Computed values

| compound | case | theory | remark | adsorption energy (negative if bound) [eV] |
|---|---|---|---|---|
| SiMe3(OEt) adsorbed on amorphous SiO2 with 4.1 Si-CH3 per nm² | 0.69 intact molecules per nm² | rev-vdW-DF2//r2SCAN+rVV10 | not checked against measurements; one small patch, and a learned potential made the glass | -0.51 |